Computed values

When Ba4RhPt3 intermetallic in P-3m1 is calculated with r2SCAN meta-GGA, the density is 8.53 g/cm³, the E_hull (compound itself excluded from the hull) is 16 meV per atom, the E_coh is 4.53 eV atom⁻¹ and the DOS at EF is 0.44 per eV per atom.

When the (100) surface of A15 Mo3Sn in Pm-3n is calculated with r2SCAN meta-GGA, the surface energy γ is 2.09 J m-2.

We ran VASP (PBEsol) on Ga-doped SiGe (20% Ge, [Ga] = 10^20 cm⁻³) grown at 900 °C and found that its log10 hole carrier concentration (cm-3) is 20.00, its acceptor level above the valence band maximum is 0.0306 eV, its log10 dopant solubility [cm^-3] is 20.25 and its supersaturation expressed as a chemical potential difference is -0.0910 eV.

When the (10-14) face of Th2CN in R-3m is calculated with DFT (PBE), the surface energy γ is 0.89 J m-2.

When the barium cobalt germanide BaCo2Ge2 in I4/mmm is calculated with r2SCAN meta-GGA, the maximum atomic magnetic moment μ_max is 1.30 μ_B, the magnetization is 0.00 T, the absolute spin polarisation at the Fermi level is 0.0 % and the energy change from FM to the most stable non-FM ordering is -26 meV per magnetic atom.

We ran our DFT code (PBEsol) on Si: silicon with 2 P added and 1 Si removed, structure a78e8b and found that its ΔE vs. initial structure is -0.47 eV.

When the (110) face of antiperovskite La3InN in Pm-3m is calculated with r²SCAN+rVV10, the E_vac − EF is 2.35 eV.

When HO–Si(O)(O)–Si–CH3 dimers at +0.5% strain is calculated with r²SCAN ΔSCF with a full core hole, the Si 2p CLS (left atom) is 2.61 eV and the shift in 2p binding energy of the Si atom on the right is 0.47 eV.

We ran r2SCAN meta-GGA on the barium lanthanum palladium oxide BaLa2PdO5 in P4/mbm and found that its E_f is -2.90 eV atom⁻¹.

We ran r²SCAN+rVV10 on the lead palladium bromide Pb2PdBr6 in P21/c and found that its density is 6.41 g/cm³, its E_hull (compound itself excluded from the hull) is 25 meV per atom and its E_coh is 2.98 eV atom⁻¹.

We ran PET-MAD on the (001) face of yttrium manganese silicide YMn2Si2 in I4/mmm and found that its E_ads(N2, molecular) (MLIP energies and geometries) is -0.86 eV.

We ran r2SCAN meta-GGA on the barium yttrium tin sulfide BaYSnS in Cmcm and found that its E_f is -1.61 eV atom⁻¹.